* TiGeO4 [P21/c], Pm on Ti's site: r²SCAN with HSE06 band edges (remark: further charges may be stable) zero phonon line (electron capture at charge 0) 2.70 eV, relaxation energy (electron capture at charge 0) 1.17 eV, mean phonon energy (electron capture at charge 0) 65 meV, lower bound on the Huang Rhys factor (electron capture at charge 0) 18.0, classical barrier to nonradiative capture (electron capture at charge 0) 0.50 eV, emission peak if radiative (electron capture at charge 0) 1.52 eV
* Cd4ZnTe5 [No. 160], point defect Te_Zn: r²SCAN+rVV10 with HSE06 band edges zero phonon line (hole capture at charge -1) 1.25 eV, relaxation energy (hole capture at charge -1) 0.62 eV, mean phonon energy (hole capture at charge -1) 10 meV, lower bound on the Huang Rhys factor (hole capture at charge -1) 59.2, classical barrier to nonradiative capture (hole capture at charge -1) 0.16 eV, emission peak if radiative (hole capture at charge -1) 0.63 eV
* TaNS [No. 166]: r²SCAN+rVV10 volume 15.5 Å³/atom
* Ni0.5Fe1.5GeO4 [No. 227], random mixed crystal: r²SCAN+U mean sizes of spin moments in atomic spheres (Fe) 3.47 μB, mean sizes of spin moments in atomic spheres (Ni) 1.71 μB, mean sizes of spin moments in atomic spheres (O) 0.06 μB
* CdPb2O2At2 [C2/m]: r²SCAN+rVV10 exfoliation energy 22.0 meV/Å², exfoliation energy 81 meV/atom, layer ionisation energy 5.42 eV
* Co3Ga4 [No. 166], (01-12) surface plane, outermost layer Co, subsurface 2 Ga: r2SCAN work function 4.46 eV
* α-SnSe [Pnma], interstitial Sn, in the growth that favours it most: r²SCAN+rVV10 with HSE06 band edges (remark: further charges may be stable) formation energy with Fermi level in mid gap 2.32 eV
* TiAl0.75Ga0.25 [No. 123], random mixed crystal: r2SCAN volume 15.9 Å³/atom
* Ba3Hf2O7 [No. 139], (112) surface plane, outermost layer Ba (out of BaO), subsurface O (out of BaO) and 2 O, from the bulk band edges: HSE06 electron affinity -0.28 eV
* SrIn2Se4 [No. 70], small electron polaron: r²SCAN+rVV10 (remark: no self-trapped carrier was found) trapping energy 0.00 eV
* ZnIr2S4 [Fd-3m], (110) surface, ending in ZnIrS2 over S, from the bulk band edges: HSE06 electron affinity 3.82 eV
* aluminium nitride, nearest-neighbor Be_Al–Hf_Al pair: HSE06 (remark: shallow levels aren't counted) highest stable charge 1 e, lowest stable charge -1 e
* stannite Cu2CdGeSe4 [I-42m], In on Cd's site: r²SCAN with HSE06 band edges transition level above valence band (+1/0) 0.84 eV, transition level below conduction band (+1/0) 0.01 eV
* Ag2HgSiO4 [Fmm2], (010) surface, ending in half a plane of Ag over O: r2SCAN tensile surface stress averaged over directions 0.2 N/m
* double perovskite Sr2YOsO6, (10-1) surface plane, outermost layer O, subsurface O and O, from the bulk band edges: HSE06 ionization energy 5.32 eV
* monoclinic HfO2 [P21/c], Mg on Hf's site: HSE06 metastable transition level above valence band (0/-1) 1.61 eV, metastable transition level below conduction band (0/-1) 4.08 eV, metastable transition level above valence band (-1/-2) 1.03 eV, metastable transition level below conduction band (-1/-2) 4.66 eV
* dipotassium tetrafluoroberyllate [No. 62], (100) surface plane, outermost layer KF, subsurface K, from the bulk band edges: r2SCAN electron affinity -0.26 eV
* Cs3NiF7 [No. 127], (210) surface plane, outermost layer 2 F, subsurface Cs, F, Cs, Ni (out of CsNiF), F and F, from the bulk band edges: r²SCAN+U electron affinity 4.78 eV
* AgGa2AsSe2 [No. 119], point defect Ag_Ga: r²SCAN+rVV10 with HSE06 band edges (remark: further charges may be stable) unpaired electrons (charge 0) 0.00, unpaired electrons (charge -1) 1, unpaired electrons (charge -2) 0.00
* Ba3CdTa2O9 [P-3m1], N on O's site, site 3e at 0.5 0 0: r²SCAN with HSE06 band edges (remark: further charges may be stable) unpaired electrons (charge +3) 0.00, unpaired electrons (charge +2) 1, unpaired electrons (charge 0) 1, unpaired electrons (charge -1) 0.00
* CuB0.25Fe0.75S2 [I-42d], random alloy: r2SCAN mixing energy 13.6 meV/atom, interaction parameter 0.289 eV per shared site, density 4.22 g/cm³, volume above Vegard's law 0.0 %
* inverse spinel magnesium gallium oxide [No. 74], point defect H_i, growth conditions giving the lowest defect formation energy: r²SCAN with HSE06 band edges formation energy with Fermi level at valence band top (charge +1) -1.63 eV, formation energy with Fermi level at valence band top (charge -1) 6.67 eV
* C6H6CuN5 [No. 59], (001) surface plane, outermost layer N, subsurface 2 C, 2 N (out of N2H2), 2 H (out of N2H2), Cu, C2H4 and 2 N, from the bulk band edges: r²SCAN+rVV10 ionization energy 5.87 eV
* chalcopyrite InGaP2, neutral point defect V_P, P-rich: r2SCAN unrelaxed formation energy 3.81 eV, change of net moment 1 μB
* ZrRhP [No. 62], (210) surface plane, outermost layer P, subsurface Zr: r2SCAN tensile surface stress averaged over directions 1.9 N/m
* Hf2RuPdBi2 [I-42d], self-trapped hole: r2SCAN (remark: no self-trapped carrier was found) trapping energy 0.00 eV
* Fe5Al4Si [No. 123], (105) surface plane, outermost layer Fe5Al4Si, subsurface Fe5Al4Si: r2SCAN moment within spheres of topmost atoms (Fe) 2.58 μB
* Ni3PdSi4 [No. 11], neutral point defect V_Si, in the silicon-rich limit, 2e position at fractional coordinates 0.2, 0.25, 0.04: r2SCAN defect formation energy 1.19 eV
* AgRuO3 [R-3], (10-14) surface, ending in O over O and RuO: r2SCAN empty surface states below conduction bottom 0.11 eV, tensile surface stress averaged over directions 0.6 N/m
* 3R-molybdenum(IV) telluride, point defect Te_i, growth conditions giving the lowest defect formation energy: r²SCAN+rVV10 with HSE06 band edges (remark: further charges may be stable) formation energy with Fermi level at valence band top (charge +2) 3.42 eV, formation energy with Fermi level at valence band top (charge +1) 3.60 eV, formation energy with Fermi level at valence band top (charge 0) 3.77 eV, formation energy with Fermi level at valence band top (charge -1) 4.86 eV, formation energy with Fermi level at valence band top (charge -2) 6.52 eV
* Pb0.491Sr0.509S [No. 225], random mixed crystal: r²SCAN+rVV10 volume 26.8 Å³/atom
* Cu2MgSiSeS3 [No. 8], point defect P_Si: HSE06 (remark: further charges may be stable) transition level above valence band (+1/-1) 1.61 eV, transition level below conduction band (+1/-1) 1.07 eV, transition level above valence band (-1/-2) 2.49 eV, transition level below conduction band (-1/-2) 0.20 eV, transition level above valence band (-2/-3) 2.51 eV, transition level below conduction band (-2/-3) 0.18 eV